Q: What does LAK on r2SCAN geometries give for an O atom (bonded to 1 In, 1 Ga and 1 Zn; 2.90 Å from the defect) at an O vacancy (charge 0; the missing O was bonded to 1 In, 2 Ga and 1 Zn; nearest metals Ga at 1.6 Å, In at 1.6 Å, Zn at 1.9 Å, Ga at 3.2 Å and Ga at 3.2 Å) in a-In–Ga–Zn–O with cation ratio In:Ga:Zn = 1:2:1 (remark: such values missed their lab check; a learned potential made the glass; includes a lasting rearrangement of the glass)?
A: The ¹⁷O quadrupolar coupling constant C_Q is 4.68 MHz.

Task: estimate the r²SCAN result for an O atom (bonded to 2 In and 1 Ga; 2.65 Å from the defect) at an O vacancy (charge +2; the missing O was bonded to 2 In and 1 Ga; nearest metals In at 2.4 Å, In at 2.5 Å, Ga at 2.9 Å, Ga at 3.0 Å and Zn at 3.1 Å) in amorphous InGaZnO4 of low density (5.53 g/cm³) (remark: not checked against measurements; a learned potential made the glass; without the cell's charged background, about 0.2 eV higher per unit of positive charge; with the core hole its sign may differ).
Answer: initial-state contribution to the O 1s binding energy shift from the average over O atoms in the defect-free film -0.03 eV and O 1s BE shift (initial state only, same atom, defective minus pristine) 0.41 eV